CsCdNpS3 (Cmcm, #63)
functional: r²SCAN+rVV10
electron density of states mass: 0.85 m_e
effective density of conduction states at 300 K: 2e+19 per cm³
distance to the next conduction band of its spin: 0.02 eV
hole mass: 1.6 m_e
hole density of states mass: 6.0 m_e
effective density of valence states at 300 K: 3.7e+20 per cm³